{"compound": "Sn₈Co", "space_group": "#189", "method": "r2SCAN+rVV10", "formation energy [eV/atom]": 0.13}